Computed values

Mg2Al2Te2Se3 (space group P-3m1); r2SCAN+rVV10; in-plane (ab) electron effective mass: 0.27 m₀; electron effective mass m$_{e}$* along the c direction: 1.0 m₀
Ru$_{4}$MgSi$_{3}$ (space group P4/mmm, tetragonal); DFT (r2SCAN); spectral width of the hyperbolic regime: 0.00 eV; mean imaginary part of the interband dielectric function from 800 to 2500 nm: 5.1
V$_{2}$Gd$_{2}$O$_{7}$ (space group C2, monoclinic); r2SCAN+U; formation energy from the elements: -3.09 eV/atom
ZrHf$_{2}$MgN$_{4}$ (space group Imma, orthorhombic); DFT (r2SCAN); electronic density of states N(E$_{F}$) with SO coupling: 0.21 per eV per atom; SOC-corrected cohesive energy: 6.60 eV/atom